DFT results

We ran r²SCAN+rVV10 on one CH4 molecule in hydrogen-free a-SiOC containing 9 at.% carbon (Si42C10O64 cell) (transition-state structure in a ring of 10 Si, 1 C and 9 O atoms at the bottleneck of a single cell, with a closest contact of 2.04 Å (H–O), centered 2.34 Å from the nearest atom in the unperturbed amorphous network) (remark: the glass is a bond-switching model) and found that its highest harmonic normal-mode frequency of the gas species with the glass network fixed is 3270 cm^-1, its harmonic wavenumber ν̃ of the 2nd highest guest mode in a rigid glass matrix is 3170 cm^-1, its guest harm. vib. freq. (3rd highest, glass fixed) is 3170 cm^-1, its 4th highest guest harmonic frequency in the frozen-host approximation is 3050 cm^-1, its 5th highest guest harmonic frequency in the frozen-host approximation is 1590 cm^-1 and its 6th highest guest harmonic frequency in the frozen-host approximation is 1550 cm^-1.
We ran r²SCAN+rVV10 on one CH4 molecule in organosilicate glass (SiCOH) with one methyl group to three Si (modelled as Si30C10O55H30) (at one cell's bottleneck, centred 1.53 Å from the nearest atom of the undisturbed glass, closest contact H to H 2.12 Å, at the transition state) (remark: the glass is a bond-switching model; a lower path may be missing) and found that its highest harmonic normal-mode frequency of the gas species with the glass network fixed is 3230 cm^-1, its harmonic wavenumber ν̃ of the 2nd highest guest mode in a rigid glass matrix is 3170 cm^-1, its guest harm. vib. freq. (3rd highest, glass fixed) is 3150 cm^-1, its 4th highest guest harmonic frequency in the frozen-host approximation is 3040 cm^-1, its 5th highest guest harmonic frequency in the frozen-host approximation is 1550 cm^-1 and its 6th highest guest harmonic frequency in the frozen-host approximation is 1550 cm^-1.
When one H2O molecule in non-crystalline Si4O5N2 (static, min.-energy site, 1 cell, d(center–nearest atom) = 2.3 Å in pristine glass, min. contact d(H···O) = 1.82 Å) is calculated with r²SCAN+rVV10 (remark: a learned potential made the glass; for the intact gas, which may also react with the glass), the highest harmonic normal-mode frequency of the gas species with the glass network fixed is 3770 cm^-1, the harmonic wavenumber ν̃ of the 2nd highest guest mode in a rigid glass matrix is 3440 cm^-1, the guest harm. vib. freq. (3rd highest, glass fixed) is 1590 cm^-1, the 4th highest guest harmonic frequency in the frozen-host approximation is 830 cm^-1, the 5th highest guest harmonic frequency in the frozen-host approximation is 600 cm^-1 and the 6th highest guest harmonic frequency in the frozen-host approximation is 390 cm^-1.
We ran r²SCAN+rVV10 on one CO molecule in low-density amorphous SiO2 (single-cell bottleneck in a ring containing 8 silicon and 8 oxygen atoms, center-to-nearest-atom distance 2.4 Å in the pristine glass, closest approach 2.61 Å between C and O, evaluated at the transition state) (remark: the glass is a bond-switching model) and found that its highest harmonic normal-mode frequency of the gas species with the glass network fixed is 2160 cm^-1, its harmonic wavenumber ν̃ of the 2nd highest guest mode in a rigid glass matrix is 280 cm^-1, its guest harm. vib. freq. (3rd highest, glass fixed) is 240 cm^-1, its 4th highest guest harmonic frequency in the frozen-host approximation is 150 cm^-1 and its 5th highest guest harmonic frequency in the frozen-host approximation is 130 cm^-1.
When one CH4 molecule in amorphous SiOCN with 11 at.% H (Si40O40N18C10H14 model) (static structure, most stable location in one simulation box, center-to-nearest-atom distance in undisturbed glass: 2.6 Å, shortest H···H contact: 2.35 Å) is calculated with r²SCAN+rVV10 (remark: the glass is a bond-switching model), the highest harmonic normal-mode frequency of the gas species with the glass network fixed is 3140 cm^-1, the harmonic wavenumber ν̃ of the 2nd highest guest mode in a rigid glass matrix is 3130 cm^-1, the guest harm. vib. freq. (3rd highest, glass fixed) is 3120 cm^-1, the 4th highest guest harmonic frequency in the frozen-host approximation is 3000 cm^-1, the 5th highest guest harmonic frequency in the frozen-host approximation is 1550 cm^-1 and the 6th highest guest harmonic frequency in the frozen-host approximation is 1540 cm^-1.
We ran r²SCAN+rVV10 on one Cl2 molecule in Si32C16O48H32 model of organosilicate glass (SiCOH) in which one bridge in four is CH2 (transition-state geometry, one cell's bottleneck, ring composition 8 Si, 1 C, 7 O, center 1.45 Å from the nearest unperturbed host atom, shortest guest–host distance 2.40 Å (Cl–H)) (remark: the glass is a bond-switching model; for the intact gas, which may also react with the glass) and found that its highest harmonic normal-mode frequency of the gas species with the glass network fixed is 550 cm^-1, its harmonic wavenumber ν̃ of the 2nd highest guest mode in a rigid glass matrix is 180 cm^-1, its guest harm. vib. freq. (3rd highest, glass fixed) is 170 cm^-1, its 4th highest guest harmonic frequency in the frozen-host approximation is 160 cm^-1 and its 5th highest guest harmonic frequency in the frozen-host approximation is 120 cm^-1.
When one H2O molecule in SiO2 (amorphous, Si:OH = 6:1, model formula Si36O75H6) (single-cell bottleneck in a ring containing 7 silicon and 7 oxygen atoms, center-to-nearest-atom distance 1.8 Å in the pristine glass, closest approach 1.76 Å between H and O, evaluated at the transition state) is calculated with r²SCAN+rVV10 (remark: the glass is a bond-switching model; a lower path may be missing), the highest harmonic normal-mode frequency of the gas species with the glass network fixed is 3610 cm^-1, the harmonic wavenumber ν̃ of the 2nd highest guest mode in a rigid glass matrix is 3450 cm^-1, the guest harm. vib. freq. (3rd highest, glass fixed) is 1610 cm^-1, the 4th highest guest harmonic frequency in the frozen-host approximation is 820 cm^-1, the 5th highest guest harmonic frequency in the frozen-host approximation is 600 cm^-1 and the 6th highest guest harmonic frequency in the frozen-host approximation is 530 cm^-1.
When one H2O molecule in hydrogenated amorphous silicon (a-Si:H) containing 10% hydrogen (H12Si108 supercell) (at one cell's bottleneck, in a ring of 10 Si atoms, centred 1.96 Å from the nearest atom of the undisturbed glass, closest contact O to Si 1.94 Å, at the transition state) is calculated with r²SCAN+rVV10 (remark: a learned potential made the glass; bonds of the glass change; for the intact gas, which may also react with the glass; the gas is partly an ion, which semilocal DFT favours; a lower path may be missing), the 7th highest guest harmonic frequency in the frozen-host approximation is 350 cm^-1 and the 8th highest guest harmonic frequency in the frozen-host approximation is 300 cm^-1.